Simulation summary

DFT-PBEsol run on W2S3Se, sheet, +1.5% uniaxial strain along a shortest lattice vector finished: lattice constant a = 3.225 Å, lattice constant b = 5.481 Å, mean distance to the nearest neighbour = 2.415 Å, height between the outermost atoms = 3.277 Å, shortest distance from W to its first shell of neighbours = 2.388 Å, longest distance from W to its first shell of neighbours = 2.530 Å
rVV10 run on SiSI2 (#12), [010] axis strained uniaxially by -3% finished: lattice constant a = 15.09 Å, lattice constant b = 3.533 Å, lattice constant c = 11.23 Å, density = 4.010 g/cm³, mean distance to the nearest neighbour = 2.432 Å, shortest distance from S to its first shell of neighbours = 2.070 Å